At the HSE level, Al2NP [P3m1] shows a computed band gap of 0.18 eV. According to r²SCAN, TiZrBa2O6 [Fm-3m] (+1% uniaxial deformation along [110]) has a computed smallest direct gap of 2.757 eV. At the rev-vdW-DF2 level, Mo2W2S7Se [Cm] shows a volume of 18.3 Å³ per atom. According to r²SCAN, Ga2ZnAs2 [Cmmm] has a formation energy of 0.15 eV per atom.